r2SCAN run on TiPO4F (C2/c) finished: C11 = 283 GPa, C12 = 55.6 GPa, C13 = 91.2 GPa, C22 = 66.7 GPa, C23 = 12.1 GPa, C33 = 179 GPa
r²SCAN+rVV10 run on LuNaCl4 (Pbcn) finished: C44 = 11.7 GPa, C55 = 13.7 GPa, C66 = 8.0 GPa
r2SCAN run on BiIn2Ca8 (C2/m) finished: C11 = 37.4 GPa, C12 = 17.5 GPa, C13 = 14.8 GPa, C22 = 54.7 GPa, C23 = 20.4 GPa, C33 = 44.2 GPa
r²SCAN+U run on CrMgF5 (P2_1/c) finished: C44 = 31.1 GPa, C55 = 37.7 GPa, C66 = 71.5 GPa, C15 = -4.3 GPa, C25 = 6.6 GPa, C35 = -19.6 GPa
r2SCAN run on MgCa2S3 (Immm) finished: C44 = 39.0 GPa, C55 = 48.5 GPa, C66 = 39.7 GPa
r2SCAN run on PbWO6Se (P-1) finished: C44 = 27.7 GPa, C55 = 16.5 GPa, C66 = 27.1 GPa, C14 = 0.0 GPa, C15 = 4.1 GPa, C16 = -3.0 GPa
r2SCAN run on Zn4Co2Y (I4/mmm) finished: C11 = 193 GPa, C12 = 86.1 GPa, C13 = 49.1 GPa, C33 = 258 GPa, C44 = 44.9 GPa, C66 = 72.3 GPa
r²SCAN+U run on Ni5Sb(PO4)6 (R3) finished: C11 = 175 GPa, C12 = 65.8 GPa, C13 = 68.3 GPa, C33 = 186 GPa, C44 = 44.1 GPa, C14 = 2.9 GPa
r²SCAN+rVV10 run on C10H7NS (P-1) finished: C24 = -1.0 GPa, C25 = 2.1 GPa, C26 = 1.3 GPa, C34 = 6.8 GPa, C35 = -2.8 GPa, C36 = -3.1 GPa
r2SCAN run on Al4InAg3La2 (P-4m2) finished: C11 = 142 GPa, C12 = 32.7 GPa, C13 = 62.5 GPa, C33 = 115 GPa, C44 = 50.6 GPa, C66 = 36.3 GPa
r²SCAN+U run on PdFeKO4 (P2/m) finished: C44 = 19.8 GPa, C55 = 23.0 GPa, C66 = 66.1 GPa, C15 = -9.7 GPa, C25 = 3.7 GPa, C35 = 1.5 GPa
r2SCAN run on LuCuO2 (P63/mmc) finished: C11 = 203 GPa, C12 = 69.1 GPa, C13 = 102 GPa, C33 = 323 GPa, C44 = 15.4 GPa